crystal & symmetry & functional & result \\
\hline
BeO$_{4}$RbV & Pna2$_{1}$ & r2SCAN & NN Be–O separation 1.62 Å; NN V–O separation 1.68 Å; NN Rb–O separation 2.87 Å \\
CsTcP & P4/nmm & r2SCAN+rVV10 & NN Tc–P separation 2.34 Å; NN Cs–P separation 3.60 Å \\
Sc2CuSi2 & C2/m & r2SCAN & NN Cu–Si separation 2.34 Å; NN Sc–Si separation 2.75 Å \\
BeRbS$_{3}$Sc & Cmcm & r2SCAN & NN Be–S separation 2.09 Å; NN Sc–S separation 2.57 Å; NN Rb–S separation 3.35 Å \\
Mn$_{2}$Nb$_{2}$O$_{9}$Zn$_{2}$ & P-3c1 & r2SCAN+U & NN Nb–O separation 1.88 Å; NN Zn–O separation 1.99 Å; NN Mn–O separation 2.14 Å \\
LaNa$_{3}$Se$_{6}$Y$_{2}$ & C2/m & r2SCAN+rVV10 & NN Y–Se separation 2.88 Å; NN Na–Se separation 2.95 Å; NN La–Se separation 2.98 Å \\
BaGeSrZn & F-43m & r2SCAN & NN Ba–Ge separation 3.42 Å; NN Sr–Zn separation 3.42 Å \\
Ce$_{2}$N$_{2}$PuSe$_{2}$ & C2/m & r2SCAN & NN Pu–N separation 2.16 Å; NN Ce–N separation 2.37 Å; NN Pu–Se separation 2.91 Å \\
C$_{13}$H$_{10}$N$_{4}$S & C2/c & r2SCAN+rVV10 & NN C–H separation 1.08 Å; first-neighbor distance r(N–N) 1.31 Å; NN C–N separation 1.37 Å; first-neighbor distance r(C–C) 1.39 Å; NN C–S separation 1.69 Å \\
WMo3Te2Se6 & P3m1 & r2SCAN+rVV10 & NN Mo–Se separation 2.54 Å; NN W–Se separation 2.54 Å; NN Mo–Te separation 2.69 Å \\
C9H17Cl4N3O5Pt & P-1 & r2SCAN+rVV10 & NN N–Pt separation 2.02 Å; NN H–Cl separation 2.17 Å; NN Pt–Cl separation 2.32 Å \\
RbInSn2Cl6 & C2/c & r2SCAN+rVV10 & NN Sn–Cl separation 2.51 Å; NN In–Cl separation 2.89 Å; NN Rb–Cl separation 3.26 Å \\